First-principles data

Calculations on Na<sub>2</sub>SrPuO<sub>4</sub> [P2/m] with r²SCAN yield an unsigned on-site spin magnetic moment (Pu, w/ SOC) of 3.35 Bohr magnetons. Calculations on NaRu2(P2O7)2 [P-1] with r²SCAN yield a net spin moment of 0.14 Bohr magnetons per atom. Calculations on Hf<sub>6</sub>CrGa<sub>2</sub> [P-62m] with r²SCAN yield a Hf 5d PDOS at E<sub>F</sub> (states/eV/Hf atom) of 0.71, a Cr 3d PDOS at E<sub>F</sub> (states/eV/Cr atom) of 0.35, a Ga 4s PDOS at E<sub>F</sub> (states/eV/Ga atom) of 0.014 and a Ga 4p PDOS at E<sub>F</sub> (states/eV/Ga atom) of 0.24. Calculations on TiTaB2 [Amm2] with r²SCAN yield an electric field gradient V<sub>zz</sub> at Ti of 1.49 ×10²¹ V/m², an EFG asymmetry parameter η at the Ti site of 0.67, a magnitude of the Ti quadrupole coupling constant of 8.87 MHz, a frequency of the uppermost Ti NQR line of 1.81 MHz, an electric field gradient V<sub>zz</sub> at Ta of -8.84 ×10²¹ V/m² and an EFG asymmetry parameter η at the Ta site of 0.97.